LAK on r²SCAN geometries gives an O atom (bonded to 1 In, 1 Ga and 1 Zn; to 2 In, 1 Ga and 1 Zn without the defect; 2.50 Å from the defect) at an O vacancy (charge +2; the missing O was bonded to 1 In, 1 Ga and 2 Zn; nearest metals Zn at 1.8 Å, Zn at 1.8 Å, Ga at 2.7 Å, In at 3.0 Å and Zn at 3.0 Å) in a-InGaZnO4 (cooling rate 3 K/ps) (remark: such values missed their lab check; a learned potential made the glass; includes a lasting rearrangement of the glass; the sign means little, as η is near 1) a ¹⁷O quadrupolar coupling constant C_Q of 3.77 MHz. r²SCAN with semicore states predicts that an O atom (bonded to 2 In and 2 Zn at 1.95 to 2.17 Å) in amorphous indium zinc oxide with an atomic In:Zn ratio of 1:1 (melt-quench model no. 2, without defects) (remark: such values missed their lab check; a learned potential made the glass) has a ¹⁷O quadrupolar coupling constant C_Q of 1.77 MHz. HSE06 on r²SCAN geometries gives an O atom (neighbours Ga at 2.02 Å (which has 5 O), In at 2.07 Å (5 O), In at 2.11 Å (5 O), Ga at 2.20 Å (5 O); 2.73 Å from the defect) at an O vacancy (charge 0; the missing O was bonded to 2 In and 2 Ga; nearest metals Ga at 1.5 Å, In at 1.9 Å, In at 2.3 Å, Ga at 2.5 Å and Ga at 3.4 Å) in amorphous indium gallium oxide with an atomic In:Ga ratio of 1:2 (remark: such values missed their lab check; a learned potential made the glass) a ¹⁷O quadrupolar coupling constant C_Q of 2.83 MHz and an electric-field-gradient (EFG) asymmetry η of 0.50. LAK on r²SCAN geometries predicts that an O atom (bonded to 3 Ga; 3.67 Å from the defect) at interstitial H (charge -1; as a hydroxyl; nearest metals Ga at 2.4 Å, Ga at 2.7 Å, Ga at 2.8 Å, Ga at 2.9 Å and Ga at 3.1 Å) in amorphous Ga2O3 (remark: such values missed their lab check; a learned potential made the glass; metals trap two of the electrons, and in HSE06 such forms are almost never as stable as charge +1) has a ¹⁷O quadrupolar coupling constant C_Q of 4.93 MHz. LAK on r²SCAN geometries predicts that an O atom (bonded to 1 In, 1 Ga and 2 Zn; 3.06 Å from the defect) at interstitial H (charge +1; as a hydroxyl; nearest metals Zn at 2.2 Å, Ga at 2.5 Å, Ga at 2.8 Å, Zn at 2.8 Å and In at 3.0 Å) in a-InGaZnO (In:Ga:Zn = 3:1:2) (remark: such values missed their lab check; a learned potential made the glass) has a ¹⁷O quadrupolar coupling constant C_Q of 2.37 MHz. LAK on r²SCAN geometries gives an O atom (bonded to 3 Ga; 3.02 Å from the defect) at an O vacancy (charge 0; the missing O was bonded to 1 In and 2 Ga; nearest metals Ga at 1.5 Å, In at 1.9 Å, Ga at 2.4 Å, Ga at 2.7 Å and Ga at 3.5 Å) in amorphous indium gallium oxide with an atomic In:Ga ratio of 3:1 (remark: such values missed their lab check; a learned potential made the glass) a ¹⁷O quadrupolar coupling constant C_Q of 6.72 MHz. r²SCAN with semicore states gives an O atom (bonded to 3 Ga and 1 Zn at 1.85 to 2.10 Å) in amorphous gallium zinc oxide with an atomic Ga:Zn ratio of 5:1 (melt-quench model no. 2, without defects) (remark: such values missed their lab check; a learned potential made the glass) a ¹⁷O quadrupolar coupling constant C_Q of 3.68 MHz. r2SCAN meta-GGA predicts that an O atom (bonded to 2 In, 1 Ga and 1 Zn; 2.84 Å from the defect) at an O vacancy holding one H (charge +1; as H on metal; the missing O was bonded to 3 Ga; nearest metals Ga at 1.7 Å, Ga at 2.7 Å, Zn at 3.2 Å, Ga at 3.3 Å and Zn at 3.5 Å) in a-InGaZnO (In:Ga:Zn = 1:2:1) (remark: such values missed their lab check; a learned potential made the glass; the sign means little, as η is near 1) has a ¹⁷O quadrupolar coupling constant C_Q of 2.58 MHz and an electric-field-gradient (EFG) asymmetry η of 0.91. r2SCAN meta-GGA gives an O atom (bonded to 1 In and 3 Zn; 3.37 Å from the defect) at interstitial H (charge +1; as a hydroxyl; nearest metals Ga at 2.5 Å, Zn at 2.6 Å, Zn at 2.6 Å, Ga at 2.7 Å and In at 2.7 Å) in a-InGaZnO (In:Ga:Zn = 1:1:2) (remark: such values missed their lab check; a learned potential made the glass) a ¹⁷O quadrupolar coupling constant C_Q of 2.71 MHz and an electric-field-gradient (EFG) asymmetry η of 0.85. LAK on r²SCAN geometries predicts that an O atom (bonded to 1 In and 3 Zn; to 1 In and 2 Zn without the defect; 2.84 Å from the defect) at interstitial H (charge -1; as a hydroxyl; nearest metals Zn at 2.5 Å, Zn at 2.6 Å, In at 2.7 Å, Ga at 3.0 Å and Zn at 3.0 Å) in a-InGaZnO (In:Ga:Zn = 1:3:6) (remark: such values missed their lab check; a learned potential made the glass; it may ionize in a larger cell; metals trap two of the electrons, and in HSE06 such forms are almost never as stable as charge +1; includes a lasting rearrangement of the glass) has a ¹⁷O quadrupolar coupling constant C_Q of 4.21 MHz.